Calculated properties

1. indium zinc oxide (amorphous, 1 In per 2 Zn), In atom (bonded to 5 O; 3.19 Å from the defect) at interstitial H (charge -1; as H on metal; nearest metals In at 1.9 Å, Zn at 2.0 Å, In at 2.2 Å, In at 3.2 Å and In at 3.2 Å): r2SCAN meta-GGA (remark: such values missed their lab check, which had only other elements; a learned potential made the glass; usually not the lowest form at this charge) C_Q (e²qQ/h) of ¹¹⁵In -278 MHz, η (EFG) 0.72
2. amorphous InGaZnO4 of low density (5.24 g/cm³), In atom (bonded to 5 O; 3.74 Å from the defect) at an O vacancy with one H 2.3 Å away (charge +1; as H on metal; the missing O was bonded to 1 In, 1 Ga and 1 Zn; the metals nearest to the vacant site are In at 2.1 Å, Zn at 2.4 Å, Ga at 3.3 Å, In at 3.5 Å and Zn at 3.7 Å): HSE06 on r2SCAN geometries (remark: such values missed their lab check, which had only other elements; a learned potential made the glass; includes a lasting rearrangement of the glass) C_Q (e²qQ/h) of ¹¹⁵In 269 MHz
3. indium zinc oxide (amorphous, 1 In per 1 Zn), In atom (bonded to 5 O; 2.78 Å from the defect) at an O vacancy (charge +2; the missing O was bonded to 4 In; nearest metals In at 2.6 Å, In at 2.7 Å, In at 2.7 Å, In at 2.8 Å and Zn at 3.4 Å): LAK on r2SCAN geometries (remark: such values missed their lab check, which had only other elements; a learned potential made the glass; includes a lasting rearrangement of the glass; the sign means little, as η is near 1) C_Q (e²qQ/h) of ¹¹⁵In 160 MHz
4. amorphous InGaZnO_x (In/Ga/Zn molar ratio 3/1/1), In atom (bonded to 5 O; to 6 O without the defect; 2.33 Å from the defect) at an O vacancy holding one H (charge -1; as H on metal; the missing O was bonded to 3 In and 1 Ga; nearest metals Ga at 1.6 Å, In at 1.8 Å, In at 2.3 Å, In at 2.7 Å and In at 3.4 Å): r2SCAN meta-GGA (remark: such values missed their lab check, which had only other elements; a learned potential made the glass; metals trap two of the electrons, and in HSE06 such forms are almost never as stable as charge +1) C_Q (e²qQ/h) of ¹¹⁵In -130 MHz, η (EFG) 0.54
5. indium zinc oxide (amorphous, 5 In per 1 Zn), In atom (neighbours O at 2.05, 2.08, 2.15, 2.43 and 2.45 Å; H at 1.90 Å; nearest metal In at 3.13 Å; 1.9 Å from the defect) at an O vacancy holding one H (charge +1; as H on metal; the missing O was bonded to 4 In; nearest metals In at 2.0 Å, In at 2.3 Å, In at 2.5 Å, In at 2.9 Å and Zn at 3.4 Å): HSE06 on r2SCAN geometries (remark: such values missed their lab check, which had only other elements; a learned potential made the glass) C_Q (e²qQ/h) of ¹¹⁵In 182 MHz, η (EFG) 0.76
6. amorphous InGaZnO_x (In/Ga/Zn molar ratio 10/1/1), In atom (bonded to 6 O at 2.12 to 2.50 Å) (the higher in coupling of 2 such), defect-free, melt-quenched sample 6: HSE06 on r2SCAN geometries (remark: such values missed their lab check, which had only other elements; a learned potential made the glass) C_Q (e²qQ/h) of ¹¹⁵In 165 MHz
7. amorphous InGaZnO_x (In/Ga/Zn molar ratio 3/2/1), In atom (bonded to 5 O; 3.59 Å from the defect) at interstitial H (charge +1; as a hydroxyl; nearest metals Zn at 2.3 Å, In at 2.4 Å, In at 2.6 Å, In at 2.7 Å and In at 3.5 Å): HSE06 on r2SCAN geometries (remark: such values missed their lab check, which had only other elements; a learned potential made the glass) C_Q (e²qQ/h) of ¹¹⁵In 165 MHz
8. indium gallium oxide (amorphous, 1 In per 5 Ga), In atom (bonded to 6 O; 2.81 Å from the defect) at interstitial H (charge -1; as H on metal; nearest metals Ga at 1.7 Å, In at 1.8 Å, Ga at 2.3 Å, In at 2.8 Å and Ga at 3.6 Å): r2SCAN meta-GGA (remark: such values missed their lab check, which had only other elements; a learned potential made the glass; usually not the lowest form at this charge) C_Q (e²qQ/h) of ¹¹⁵In 238 MHz, η (EFG) 0.46
9. amorphous In-Ga-Zn oxide (In:Ga:Zn = 2:1:3), In atom (bonded to 5 O at 2.08 to 2.42 Å), defect-free, quenched sample 4: r2SCAN meta-GGA (remark: such values missed their lab check, which had only other elements; a learned potential made the glass) C_Q (e²qQ/h) of ¹¹⁵In 265 MHz, η (EFG) 0.20
10. amorphous InGaZnO_x (In/Ga/Zn molar ratio 2/3/1), In atom (neighbours O at 2.04, 2.12, 2.12, 2.19 and 2.19 Å; nearest metal Ga at 3.17 Å; 1.83 Å from the defect) at an O vacancy (charge +2; the missing O was bonded to 2 In and 2 Zn; nearest metals In at 1.8 Å, Zn at 2.0 Å, Zn at 2.3 Å, In at 3.0 Å and Ga at 3.3 Å): HSE06 on r2SCAN geometries (remark: such values missed their lab check, which had only other elements; a learned potential made the glass) C_Q (e²qQ/h) of ¹¹⁵In 288 MHz, η (EFG) 0.67
11. amorphous InGaZnO_x (In/Ga/Zn molar ratio 4/1/1), In atom (bonded to 6 O; 3.33 Å from the defect) at interstitial H (charge -1; as H on metal; nearest metals Ga at 1.6 Å, In at 2.8 Å, In at 3.1 Å, In at 3.3 Å and Ga at 3.3 Å): LAK on r2SCAN geometries (remark: such values missed their lab check, which had only other elements; a learned potential made the glass; usually not the lowest form at this charge) C_Q (e²qQ/h) of ¹¹⁵In 202 MHz
12. amorphous In-Ga oxide (In:Ga = 2:1), In atom (bonded to 5 O; 2.49 Å from the defect) at interstitial H (charge +1; as a hydroxyl; nearest metals In at 2.5 Å, In at 2.5 Å, In at 2.8 Å, In at 3.0 Å and In at 3.1 Å): HSE06 on r2SCAN geometries (remark: such values missed their lab check, which had only other elements; a learned potential made the glass; the sign means little, as η is near 1) C_Q (e²qQ/h) of ¹¹⁵In 113 MHz
13. amorphous In-Zn oxide (In:Zn = 2:1), In atom (bonded to 5 O; 2.64 Å from the defect) at interstitial H (charge +1; as a hydroxyl; nearest metals In at 2.6 Å, In at 2.6 Å, In at 2.7 Å, Zn at 2.8 Å and Zn at 2.9 Å): HSE06 on r2SCAN geometries (remark: such values missed their lab check, which had only other elements; a learned potential made the glass) C_Q (e²qQ/h) of ¹¹⁵In -358 MHz
14. indium gallium oxide (amorphous, 3 In per 1 Ga), In atom (bonded to 5 O; to 6 O without the defect; 2.55 Å from the defect) at an O vacancy holding one H (charge +1; as H on metal; the missing O was bonded to 2 In and 2 Ga; nearest metals Ga at 1.9 Å, In at 2.3 Å, Ga at 2.4 Å, In at 2.5 Å and Ga at 3.4 Å): LAK on r2SCAN geometries (remark: such values missed their lab check, which had only other elements; a learned potential made the glass; the structure isn't a minimum in HSE06; includes a lasting rearrangement of the glass) C_Q (e²qQ/h) of ¹¹⁵In -240 MHz
15. amorphous In2O3, In atom (bonded to 6 O; 2.72 Å from the defect) at interstitial H (charge +1; as a hydroxyl; nearest metals In at 2.4 Å, In at 2.7 Å, In at 2.8 Å, In at 2.9 Å and In at 3.7 Å): HSE06 on r2SCAN geometries (remark: such values missed their lab check, which had only other elements; a learned potential made the glass) C_Q (e²qQ/h) of ¹¹⁵In -162 MHz
16. amorphous InGaZnO_x (In/Ga/Zn molar ratio 3/1/2), In atom (with a share of the trapped electrons; neighbours O at 2.15, 2.16, 2.22 and 2.22 Å; nearest metal In at 2.73 Å; 2.15 Å from the defect) at an O vacancy holding one H (charge -1; as H on metal; the missing O was bonded to 3 In and 1 Ga; nearest metals In at 2.0 Å, Ga at 2.1 Å, In at 2.2 Å, In at 2.2 Å and Zn at 3.3 Å): LAK on r2SCAN geometries (remark: such values missed their lab check, which had only other elements; a learned potential made the glass; it may ionize in a larger cell; metals trap two of the electrons, and in HSE06 such forms are almost never as stable as charge +1) C_Q (e²qQ/h) of ¹¹⁵In -264 MHz, η (EFG) 0.54
17. indium gallium oxide (amorphous, 1 In per 1 Ga), In atom (bonded to 6 O; 3.38 Å from the defect) at an O vacancy holding one H (charge -1; as H on metal; the missing O was bonded to 2 In and 2 Ga; nearest metals Ga at 1.9 Å, In at 2.1 Å, In at 2.2 Å, Ga at 2.3 Å and Ga at 3.6 Å): LAK on r2SCAN geometries (remark: such values missed their lab check, which had only other elements; a learned potential made the glass; metals trap two of the electrons, and in HSE06 such forms are almost never as stable as charge +1; the sign means little, as η is near 1) C_Q (e²qQ/h) of ¹¹⁵In -189 MHz
18. amorphous InGaZnO_x (In/Ga/Zn molar ratio 5/1/3), In atom (bonded to 6 O at 2.09 to 2.35 Å), defect-free, melt-quenched sample 6: r2SCAN meta-GGA (remark: such values missed their lab check, which had only other elements; a learned potential made the glass) C_Q (e²qQ/h) of ¹¹⁵In -241 MHz, η (EFG) 0.67
19. amorphous In-Ga oxide (In:Ga = 1:2), In atom (bonded to 6 O; to 5 O without the defect; 2.83 Å from the defect) at an O vacancy holding one H (charge -1; as H on metal; the missing O was bonded to 2 In and 1 Ga; nearest metals In at 1.9 Å, In at 1.9 Å, Ga at 1.9 Å, In at 3.3 Å and Ga at 3.5 Å): HSE06 on r2SCAN geometries (remark: such values missed their lab check, which had only other elements; a learned potential made the glass; metals trap two of the electrons, and in HSE06 such forms are almost never as stable as charge +1) C_Q (e²qQ/h) of ¹¹⁵In 291 MHz
20. amorphous InGaZnO_x (In/Ga/Zn molar ratio 2/1/1), In atom (bonded to 6 O; 3.99 Å from the defect) at an O vacancy holding one H (charge -1; as H on metal; the missing O was bonded to 2 In and 1 Ga; nearest metals In at 2.0 Å, In at 2.1 Å, Ga at 2.1 Å, Zn at 2.7 Å and Zn at 3.2 Å): HSE06 on r2SCAN geometries (remark: such values missed their lab check, which had only other elements; a learned potential made the glass; it may ionize in a larger cell; metals trap two of the electrons, and in HSE06 such forms are almost never as stable as charge +1) C_Q (e²qQ/h) of ¹¹⁵In -157 MHz
21. indium zinc oxide (amorphous, 1 In per 3 Zn), In atom (bonded to 6 O; to 5 O without the defect; 3.59 Å from the defect) at an O vacancy holding one H (charge -1; as H on metal; the missing O was bonded to 3 In and 1 Zn; nearest metals In at 1.6 Å, In at 2.0 Å, Zn at 2.3 Å, In at 2.7 Å and In at 3.6 Å): LAK on r2SCAN geometries (remark: such values missed their lab check, which had only other elements; a learned potential made the glass; it may ionize in a larger cell; metals trap two of the electrons, and in HSE06 such forms are almost never as stable as charge +1; the sign means little, as η is near 1) C_Q (e²qQ/h) of ¹¹⁵In -219 MHz
22. amorphous InGaZnO_x (In/Ga/Zn molar ratio 1/4/1), In atom (bonded to 5 O and 1 H; to 6 O without the defect; 2.21 Å from the defect) at an O vacancy holding one H (charge +1; as H on metal; the missing O was bonded to 1 In, 1 Ga and 2 Zn; nearest metals Zn at 1.9 Å, Zn at 1.9 Å, In at 2.2 Å, Ga at 2.5 Å and Ga at 3.6 Å): r2SCAN meta-GGA (remark: such values missed their lab check, which had only other elements; a learned potential made the glass) C_Q (e²qQ/h) of ¹¹⁵In 258 MHz, η (EFG) 0.44